Simulation summary

BaSrO2 (P4/mmm)
functional: PBE
volume per atom: 20.1 A^3/atom